Computed values

We ran HSE06, as a correction to r2SCAN on a (110)-oriented MnGe2O6 surface in P42/mnm and found that its IP (HSE06) is 9.07 eV and its HSE06 electron affinity is 6.07 eV. When a (100)-oriented Ti2Pb3O7 surface in Cmc21 (against: water) is calculated with HSE06, as a correction to r2SCAN+rVV10, the IP (HSE06) is 5.09 eV and the HSE06 electron affinity is 1.67 eV. We ran HSE06, as a correction to r2SCAN+rVV10 on a (001)-oriented CuLi3Rb4Se2S2 surface in P-4m2 and found that its IP (HSE06) is 2.28 eV and its EA (HSE06, most stable surface) is -0.54 eV. When a (100)-oriented GaO2H2F surface in P-1 is calculated with HSE06, as a correction to r2SCAN+rVV10 (remark: about 0.6 eV less on a face of like energy), the IP (HSE06) is 10.05 eV and the HSE06 electron affinity is 4.15 eV. We ran HSE06, as a correction to r2SCAN+rVV10 on the (001) surface of Cs5AsSe4 in P21 and found that its IP (HSE06) is 3.03 eV and its EA (HSE06, most stable surface) is 0.61 eV. We ran HSE06, as a correction to r2SCAN+rVV10 on a (010)-oriented ZrCuKSe3 surface in Cmcm (against: TiO2) and found that its IP (HSE06) is 2.45 eV and its HSE06 electron affinity is 1.46 eV. We ran HSE06, as a correction to r2SCAN+rVV10 on the (001) surface of FrLi2Al6Sb3Te6 in P-4m2 and found that its IP (HSE06) is 1.97 eV and its HSE06 electron affinity is 0.21 eV. When a (10-10)-oriented TiSiP4O14 surface in P-3 is calculated with HSE06, as a correction to r2SCAN+rVV10 (remark: about 2.6 eV less on a face of like energy), the IP (HSE06) is 12.29 eV and the HSE06 electron affinity is 7.22 eV. When the (0001) surface of Cd(OH)Cl in P-3m1 is calculated with HSE06, as a correction to r2SCAN+rVV10, the IP (HSE06) is 8.87 eV and the EA (HSE06, most stable surface) is 5.36 eV. We ran HSE06, as a correction to r2SCAN+rVV10 on a (001)-oriented HfBa2Se2S2 surface in I4/mmm and found that its IP (HSE06) is 5.11 eV and its EA (HSE06, most stable surface) is 3.74 eV. When a (100)-oriented InBiF8 surface in P21/c is calculated with HSE06, as a correction to r2SCAN+rVV10, the IP (HSE06) is 12.22 eV and the EA (HSE06, most stable surface) is 7.31 eV. We ran HSE06, as a correction to r2SCAN+rVV10 on a (001)-oriented W2KO4F5 surface in P2/c and found that its IP (HSE06) is 10.31 eV and its EA (HSE06, most stable surface) is 5.89 eV. We ran HSE06, as a correction to r2SCAN+rVV10 on a (0001)-oriented Cd2SCl2 surface in P-3m1 and found that its IP (HSE06) is 7.47 eV and its EA (HSE06, most stable surface) is 4.43 eV. We ran HSE06, as a correction to r2SCAN on a (001)-oriented IrRhBi2SrBa3O10 surface in C2 (remark: from the mean of two faces 0.4 eV apart) and found that its IP (HSE06) is 3.01 eV and its HSE06 electron affinity is 1.64 eV. We ran HSE06, as a correction to r2SCAN+rVV10 on the (0001) surface of GaNHF in P-3m1 and found that its IP (HSE06) is 12.49 eV and its EA (HSE06, most stable surface) is 8.41 eV. We ran HSE06, as a correction to r2SCAN+rVV10 on the (100) surface of GaCl3 in P21/c (remark: about 0.5 eV more on a face of like energy) and found that its IP (HSE06) is 8.52 eV and its HSE06 electron affinity is 3.17 eV. When a (001)-oriented Cd5H2F12 surface in C2/m is calculated with HSE06, as a correction to r2SCAN+rVV10, the IP (HSE06) is 10.82 eV and the EA (HSE06, most stable surface) is 5.36 eV. We ran HSE06, as a correction to r2SCAN+rVV10 on a (20-1)-oriented HfAgF6 surface in C2/m (remark: a learned potential puts a cut that couldn't be used 0.08 J/m² lower) and found that its IP (HSE06) is 9.64 eV and its EA (HSE06, most stable surface) is 6.78 eV. When a (010)-oriented Ni3Se4O15 surface in Cmcm is calculated with HSE06, as a correction to r2SCAN+U+rVV10, the IP (HSE06) is 9.81 eV and the EA (HSE06, most stable surface) is 5.65 eV. We ran HSE06, as a correction to r2SCAN+rVV10 on a (100)-oriented Mg3K4Rb2Si3Te6Se6 surface in P-421m and found that its IP (HSE06) is 5.84 eV and its EA (HSE06, most stable surface) is 3.60 eV. When a (001)-oriented Cr5Bi2O18 surface in P1 is calculated with HSE06, as a correction to r2SCAN+rVV10, the IP (HSE06) is 9.54 eV and the EA (HSE06, most stable surface) is 6.66 eV. We ran HSE06, as a correction to r2SCAN+rVV10 on a (100)-oriented NiLi2TeO6 surface in Pnn2 and found that its IP (HSE06) is 8.61 eV and its HSE06 electron affinity is 5.87 eV. When a (011)-oriented MgCsSiTe3 surface in P21/c is calculated with HSE06, as a correction to r2SCAN+rVV10, the IP (HSE06) is 4.68 eV and the EA (HSE06, most stable surface) is 1.93 eV. We ran HSE06, as a correction to r2SCAN+rVV10 on a (010)-oriented TiBiNaO4 surface in Pca21 and found that its IP (HSE06) is 5.54 eV and its HSE06 electron affinity is 1.67 eV.